DFT results

GeIn2STe3 (R3m); LDA; average DOS within approximately ±0.2 eV of the Fermi level: 0.222 states/eV per atom; Hill shear modulus: 22.23 GPa; Young's modulus E in the Hill approximation: 57.09 GPa; C11: 94.35 GPa; C12: 34.95 GPa; C13: 27.97 GPa
YFe<sub>5</sub> (P6/mmm), -1% biaxial strain in the (0001) plane; PBE; average DOS within approximately ±0.2 eV of the Fermi level: 0.819 states/eV per atom; DOS spin polarization near E<sub>F</sub>: 14.29 %; max. atomic spin moment m<sub>s</sub>: 1.981 μB
ordered PtS<sub>0.5</sub>Se<sub>0.5</sub> (P-6m2); r2SCAN+rVV10; average DOS within approximately ±0.2 eV of the Fermi level: 0.513 states/eV per atom
Ru<sub>2</sub>Ge<sub>3</sub> (I4/mmm); r2SCAN; average DOS within approximately ±0.2 eV of the Fermi level: 0.397 states/eV per atom; DOS spin polarization near E<sub>F</sub>: 30.74 %; max. atomic spin moment m<sub>s</sub>: 0.668 μB
Fe<sub>3</sub>Pd<sub>4</sub>Pt (I4/mmm), on the lattice of Fe3Co4Pt; r2SCAN; average DOS within approximately ±0.2 eV of the Fermi level: 0.719 states/eV per atom; DOS spin polarization near E<sub>F</sub>: -63.12 %; max. atomic spin moment m<sub>s</sub>: 3.199 μB
NbS2 (P-3m1); r2SCAN+rVV10; average DOS within approximately ±0.2 eV of the Fermi level: 0.594 states/eV per atom; average electron speed at the Fermi level: 4.543 10⁵ m/s
HfMoN<sub>2</sub> (P-6m2), +4.5% shear strain between [11-20] and [1-100]; PBEsol; average DOS within approximately ±0.2 eV of the Fermi level: 0.434 states/eV per atom; average electron speed at the Fermi level: 4.794 10⁵ m/s; shear stress τ: 1.549 GPa
NiSi (nickel monosilicide) (F-43m); RPBE; average DOS within approximately ±0.2 eV of the Fermi level: 0.496 states/eV per atom; average electron speed at the Fermi level: 8.267 10⁵ m/s
Rh<sub>2</sub>NiCu (Cm), +0.75% uniaxial strain along [100]; r2SCAN; average DOS within approximately ±0.2 eV of the Fermi level: 1.359 states/eV per atom; average electron speed at the Fermi level: 2.183 10⁵ m/s
Nb2AsP (P-6m2); PBEsol; average DOS within approximately ±0.2 eV of the Fermi level: 0.222 states/eV per atom; average electron speed at the Fermi level: 3.143 10⁵ m/s; Hill shear modulus: 115.2 GPa; Young's modulus E in the Hill approximation: 286.7 GPa; C11: 264.1 GPa; C12: 108.0 GPa
ordered Hf<sub>0.5</sub>Ti<sub>0.5</sub>C (R-3m); PW91; average DOS within approximately ±0.2 eV of the Fermi level: 0.148 states/eV per atom
TaSnS2Se2 (P3m1); LDA; average DOS within approximately ±0.2 eV of the Fermi level: 0.493 states/eV per atom